DFT results

crystal & symmetry & method & me* [m0] \\
\hline
Tl2Mn2VSe4 & C2/m & r²SCAN & 0.84 \\
MgIn2VF6 & Fm-3m & r2SCAN+U & 0.42 \\
MgTa2N4 & Cmcm & r²SCAN & 0.71 \\
trigonal YCoTeO6 & P-31c, #163 & r2SCAN+U & 5.90 \\
CaMg2SbN & P4/mmm & r²SCAN & 0.13 \\
DyAl3(BO3)4 & R32 & r²SCAN & 3.00 \\
tetragonal La2Ti2O5S2 & I4/mmm, #139 & r²SCAN & 0.94 \\
tetragonal sodium gold carbide NaAuC2 & P4/mmm, #123 & r²SCAN & 0.27 \\
rhombohedral potassium sodium hydride K4NaH5 & R-3m, #166 & r²SCAN & 0.54 \\
RbKSn2Sb2 & P3m1 & r2SCAN+rVV10 & 0.20 \\
monoclinic Na3Mn(BO3)(PO4) & P21/m, #11 & r2SCAN+U & 38.00 \\
orthorhombic Pr4O3I4 & Pmm2, #25 & r2SCAN+rVV10 & 0.94 \\
monoclinic potassium hexabromohafnate & P21/c, #14 & r2SCAN+rVV10 & 3.20 \\
SrAl2Te2Se2 & Cccm & r2SCAN+rVV10 & 0.44 \\
monoclinic strontium mercury chloride SrHg2Cl6 & C2/m, #12 & r2SCAN+rVV10 & 0.50 \\
monoclinic thallium silver copper bromide TlAgCuBr3 & P21/m, #11 & r2SCAN+rVV10 & 0.45 \\
NaHg2AlF8 & C2/m & r²SCAN & 0.59 \\
perovskite NdRhO3 & - & r²SCAN & 2.40 \\
monoclinic calcium titanium oxide Ca2TiO4 & P21/c, #14 & r²SCAN & 2.80 \\
PbFe2V2O8F2 & C2/m & r2SCAN+U & 9.20 \\
monoclinic HgGe2Br4 & Cm, #8 & r2SCAN+rVV10 & 0.63 \\
rhombohedral rubidium potassium gold iodide RbKAuI & R3m, #160 & r2SCAN+rVV10 & 0.57 \\
trigonal TlAcTeO6 & P-31c, #163 & r²SCAN & 0.43 \\
orthorhombic sodium barium orthovanadate & Cmcm, #63 & r²SCAN & 2.00 \\